Computed values

the reaction MoOCl* → MoO* + Cl* on Mo/N-terminated β-Mo2N(001) / rev-vdW-DF2 (remark: the saddle has no imaginary mode on a rigid slab) / length of the breaking Mo-Cl bond in the transition state: 4.58 angstrom / Q_ads^TS (Bader, net): -1.02 e / ZPE correction to Ea,fwd: -0.03 eV
the reaction MoCl* → Mo* + Cl* on Mo(321) precovered with 16.2 Si per nm², 1.11 nm² cell / rev-vdW-DF2 (remark: the surface itself rearranges) / length of the breaking Mo-Cl bond in the transition state: 3.39 angstrom / magnitude of the imaginary frequency at the transition state in the rigid-slab approximation: 40 cm-1 / Q_ads^TS (Bader, net): -0.53 e / ZPE correction to Ea,fwd: -0.01 eV
Cl transfer to the surface (MoO2Cl2* → MoO2Cl* + Cl*) on the Si-terminated (112) slab of tetragonal MoSi2 with a preadsorbed O layer of 12.1 atoms nm⁻², in-plane cell area 1.24 nm² / rev-vdW-DF2 (remark: the layer has a lower arrangement that the search missed; the saddle has no imaginary mode on a rigid slab; the surface itself rearranges; the layer rearranges into a higher form than its reference, and a lower one may exist; may include a further rebuilding of the surface; DFT didn't follow the whole path) / length of the breaking Mo-Cl bond in the transition state: 3.05 angstrom / Q_ads^TS (Bader, net): -1.63 e / ZPE correction to Ea,fwd: 0.02 eV
the reaction MoOCl3* → MoOCl2* + Cl* on Si-terminated Mo3Si(110) / rev-vdW-DF2 / length of the breaking Mo-Cl bond in the transition state: 3.65 angstrom / magnitude of the imaginary frequency at the transition state in the rigid-slab approximation: 61 cm-1 / Q_ads^TS (Bader, net): -1.68 e / ZPE correction to Ea,fwd: -0.01 eV